Calculated properties

YScN2 (R-3m) / PBE / mass per unit volume 5.13 g/cm^3 / decomposition energy ΔEd (compound minus competing phases) 54 meV atom⁻¹ / cohesion energy 6.47 eV per atom
ZrTa2V6 (P-3m1) / PBE / mass per unit volume 8.97 g/cm^3 / cohesion energy 6.14 eV per atom / DOS at the Fermi level 1.59 per eV per atom
Rb2InCrF6 (Fm-3m) / r2SCAN+U / mass per unit volume 4.19 g/cm^3 / decomposition energy ΔEd (compound minus competing phases) 54 meV atom⁻¹
farringtonite-type cobaltous phosphate (P2_1/c) / r2SCAN+U / mass per unit volume 3.79 g/cm^3 / decomposition energy ΔEd (compound minus competing phases) -45 meV atom⁻¹ [experiment: density 3.8 g/cm³ (monoclinic)]
ReIrSi3 (Pcca) / r2SCAN / mass per unit volume 10.76 g/cm^3 / decomposition energy ΔEd (compound minus competing phases) 43 meV atom⁻¹ / cohesion energy 6.24 eV per atom
CaAuSb (P63mc) / r2SCAN / mass per unit volume 7.92 g/cm^3 / decomposition energy ΔEd (compound minus competing phases) -104 meV atom⁻¹ / DOS at the Fermi level 0.02 per eV per atom
CuHfNS (P4/nmm) / r2SCAN / mass per unit volume 8.38 g/cm^3 / decomposition energy ΔEd (compound minus competing phases) 192 meV atom⁻¹ / cohesion energy 5.64 eV per atom
ZrTeI (F-43m) / r2SCAN+rVV10 / mass per unit volume 5.90 g/cm^3 / decomposition energy ΔEd (compound minus competing phases) 23 meV atom⁻¹ / cohesion energy 4.38 eV per atom
Mn3SeS2 (Cmc2_1) / r2SCAN / mass per unit volume 3.78 g/cm^3 / decomposition energy ΔEd (compound minus competing phases) 6 meV atom⁻¹ / cohesion energy 4.08 eV per atom
LuYO2I2 (R3m) / r2SCAN+rVV10 / mass per unit volume 6.67 g/cm^3 / decomposition energy ΔEd (compound minus competing phases) 79 meV atom⁻¹ / cohesion energy 5.84 eV per atom
CuBeInS3 (P6_1) / r2SCAN / mass per unit volume 4.22 g/cm^3 / decomposition energy ΔEd (compound minus competing phases) 38 meV atom⁻¹ / cohesion energy 3.96 eV per atom
BaMgCdAs2 (I-4m2) / r2SCAN+rVV10 / mass per unit volume 5.47 g/cm^3 / decomposition energy ΔEd (compound minus competing phases) 40 meV atom⁻¹ / cohesion energy 3.24 eV per atom